## clean Co(0001), adsorbed product of the step ZnEt2 → ZnEt* + Et*, coverage 1.19 per nm²
r2SCAN on r2SCAN+rVV10 geometries results
remark: the product may have lower forms
work function after adsorption: 4.29 eV

## clean Cu(111), intact adsorbed SiF2, coverage 1.14 per nm²
r2SCAN on r2SCAN+rVV10 geometries results
work function after adsorption: 5.24 eV

## bare NiSi(010), in the setting Pnma, whose b is the shortest axis, intact adsorbed Ti(OiPr)4, coverage 0.44 per nm²
r2SCAN on r2SCAN+rVV10 geometries results
remark: the thin slab distorts; the surface is metastable, as it has a lower form; partly dissociated, with a bond stretched by over 18%
work function after adsorption: 3.55 eV

## clean Ta(110), adsorbed product of the step SiH4 → SiH3* + H*, coverage 0.81 per nm²
r2SCAN on r2SCAN+rVV10 geometries results
remark: the product may have lower forms
work function after adsorption: 4.77 eV

## clean Pt(111), intact adsorbed OH, coverage 0.94 per nm²
r2SCAN on r2SCAN+rVV10 geometries results
work function after adsorption: 5.55 eV

## clean Mo(110), adsorbed product of the step AlHMe2 → AlMe2* + H*, coverage 0.89 per nm²
r2SCAN on r2SCAN+rVV10 geometries results
remark: the product may have lower forms
work function after adsorption: 4.38 eV

## O-covered Ir(111) (0.25 ML, fcc sites, 2×2), intact adsorbed SiMe3(OH), coverage 0.98 per nm²
r2SCAN on r2SCAN+rVV10 geometries results
work function after adsorption: 4.66 eV

## Ru(0001), with a quarter layer of O in hcp hollows (2×2), reacted SiH2(NEt2)2 (split into C8H20N2Si (on O and Ru) and 2 × H (on Ru)), coverage 0.57 per nm²
r2SCAN on r2SCAN+rVV10 geometries results
remark: other products may be lower
work function after adsorption: 4.36 eV

## clean Al(111), adsorbed product of the step AlMe3 → AlMe2* + Me*, coverage 0.91 per nm²
r2SCAN on r2SCAN+rVV10 geometries results
remark: the product may have lower forms
work function after adsorption: 4.18 eV

## bare cubic TaN(100), distorted, reacted CH3F (split into CH3 (on Ta) and F (on Ta)), coverage 0.65 per nm²
r2SCAN on r2SCAN+rVV10 geometries results
remark: the thin slab distorts; the surface is metastable, as it has a lower form; other products may be lower
work function after adsorption: 3.71 eV

## clean Pd(111), intact adsorbed MoO2Cl2, coverage 0.95 per nm²
r2SCAN on r2SCAN+rVV10 geometries results
remark: at best metastable, as a reacted form is lower
work function after adsorption: 5.81 eV

## clean W(110), intact adsorbed BuNH2, coverage 0.88 per nm²
r2SCAN on r2SCAN+rVV10 geometries results
work function after adsorption: 3.77 eV